* gaseous GeF(dmamp), name: (1-dimethylamino-2-methyl-2-propoxo)fluorogermanium: ωB97M-V//ωB97X-D3(BJ) proportion of Ge 4p character in the vertically ionised molecular orbital 29 %, proportion of Ge 4s character in the vertically ionised molecular orbital 27 %, proportion of O 2p character in the vertically ionised molecular orbital 12 %, proportion of F 2p character in the vertically ionised molecular orbital 8 %, proportion of N 2p character in the vertically ionised molecular orbital 8 %, proportion of C 2p character in the vertically ionised molecular orbital 8 %
* gaseous GeEtCl, name: chloro(ethyl)germanium: ωB97M-V//ωB97X-D3(BJ) proportion of Ge 4p character in the vertically ionised molecular orbital 34 %, proportion of C 2p character in the vertically ionised molecular orbital 27 %, proportion of Ge 4s character in the vertically ionised molecular orbital 16 %, proportion of Cl 3p character in the vertically ionised molecular orbital 13 %, proportion of H 1s character in the vertically ionised molecular orbital 6 %, root-mean-square orbital radius r_rms of the electron removed by vertical ionization 1.9 angstrom
* gaseous Ge(vinyl)3, name: trivinylgermanium: ωB97M-V//ωB97X-D3(BJ) proportion of Ge 4p character in the vertically ionised molecular orbital 57 %, proportion of C 2p character in the vertically ionised molecular orbital 30 %, proportion of Ge 4s character in the vertically ionised molecular orbital 8 %, root-mean-square orbital radius r_rms of the electron removed by vertical ionization 2.1 angstrom
* gaseous GeMe(NH2), name: amido(methyl)germanium: ωB97M-V//ωB97X-D3(BJ) proportion of Ge 4p character in the vertically ionised molecular orbital 42 %, proportion of Ge 4s character in the vertically ionised molecular orbital 23 %, proportion of C 2p character in the vertically ionised molecular orbital 21 %, proportion of H 1s character in the vertically ionised molecular orbital 6 %, root-mean-square orbital radius r_rms of the electron removed by vertical ionization 1.8 angstrom
* gaseous Ge(vinyl), name: vinylgermanium: ωB97M-V//ωB97X-D3(BJ) proportion of Ge 4p character in the vertically ionised molecular orbital 91 %, proportion of C 2p character in the vertically ionised molecular orbital 5 %, root-mean-square orbital radius r_rms of the electron removed by vertical ionization 1.8 angstrom
* gaseous GeMe(NMe2), name: (dimethylamido)(methyl)germanium: ωB97M-V//ωB97X-D3(BJ) proportion of Ge 4p character in the vertically ionised molecular orbital 44 %, proportion of Ge 4s character in the vertically ionised molecular orbital 23 %, proportion of C 2p character in the vertically ionised molecular orbital 22 %, proportion of H 1s character in the vertically ionised molecular orbital 4 %, root-mean-square orbital radius r_rms of the electron removed by vertical ionization 1.8 angstrom
* gaseous GeMe(OH)2, name: dihydroxo(methyl)germanium: ωB97M-V//ωB97X-D3(BJ) proportion of Ge 4p character in the vertically ionised molecular orbital 36 %, proportion of O 2p character in the vertically ionised molecular orbital 22 %, proportion of Ge 4s character in the vertically ionised molecular orbital 20 %, proportion of C 2p character in the vertically ionised molecular orbital 11 %, fraction of the vertically ionized orbital outside the occupied free-atom shells 6 %, root-mean-square orbital radius r_rms of the electron removed by vertical ionization 1.8 angstrom
* gaseous GeH(NH2), name: amidohydridogermanium: ωB97M-V//ωB97X-D3(BJ) proportion of Ge 4p character in the vertically ionised molecular orbital 50 %, proportion of Ge 4s character in the vertically ionised molecular orbital 24 %, proportion of H 1s character in the vertically ionised molecular orbital 21 %, root-mean-square orbital radius r_rms of the electron removed by vertical ionization 1.6 angstrom
* gaseous GeH2Et, name: ethyldihydridogermanium: ωB97M-V//ωB97X-D3(BJ) proportion of Ge 4p character in the vertically ionised molecular orbital 74 %, proportion of Ge 4s character in the vertically ionised molecular orbital 9 %, proportion of H 1s character in the vertically ionised molecular orbital 7 %, proportion of C 2p character in the vertically ionised molecular orbital 7 %, root-mean-square orbital radius r_rms of the electron removed by vertical ionization 1.7 angstrom
* gaseous Hf(GeH3)Cl3, name: trichloro(germyl)hafnium: ωB97M-V//ωB97X-D3(BJ) proportion of Ge 4p character in the vertically ionised molecular orbital 53 %, proportion of Hf 5d character in the vertically ionised molecular orbital 20 %, proportion of H 1s character in the vertically ionised molecular orbital 11 %, proportion of Hf 6s character in the vertically ionised molecular orbital 6 %, fraction of the vertically ionized orbital outside the occupied free-atom shells 6 %, root-mean-square orbital radius r_rms of the electron removed by vertical ionization 1.7 angstrom
* gaseous GeH2Cl, name: chlorogermyl radical: ωB97M-V//ωB97X-D3(BJ) proportion of Ge 4p character in the vertically ionised molecular orbital 57 %, proportion of Cl 3p character in the vertically ionised molecular orbital 15 %, proportion of Ge 4s character in the vertically ionised molecular orbital 13 %, proportion of H 1s character in the vertically ionised molecular orbital 11 %, fraction of the vertically ionized orbital outside the occupied free-atom shells 4 %, root-mean-square orbital radius r_rms of the electron removed by vertical ionization 1.7 angstrom
* gaseous AlMe2(GeH3), name: (germyl)dimethylaluminium: ωB97M-V//ωB97X-D3(BJ) proportion of Ge 4p character in the vertically ionised molecular orbital 44 %, proportion of C 2p character in the vertically ionised molecular orbital 20 %, proportion of Al 3p character in the vertically ionised molecular orbital 13 %, proportion of H 1s character in the vertically ionised molecular orbital 13 %, fraction of the vertically ionized orbital outside the occupied free-atom shells 4 %, root-mean-square orbital radius r_rms of the electron removed by vertical ionization 2.1 angstrom
* gaseous GeH2(GeH3), name: (germyl)dihydridogermanium: ωB97M-V//ωB97X-D3(BJ) proportion of Ge 4p character in the vertically ionised molecular orbital 81 %, proportion of H 1s character in the vertically ionised molecular orbital 8 %, proportion of Ge 4s character in the vertically ionised molecular orbital 7 %, root-mean-square orbital radius r_rms of the electron removed by vertical ionization 1.8 angstrom
* gaseous GeH2(NMe3), name: dihydrido(trimethylamine)germanium: ωB97M-V//ωB97X-D3(BJ) proportion of Ge 4p character in the vertically ionised molecular orbital 60 %, proportion of Ge 4s character in the vertically ionised molecular orbital 21 %, proportion of H 1s character in the vertically ionised molecular orbital 16 %, root-mean-square orbital radius r_rms of the electron removed by vertical ionization 1.7 angstrom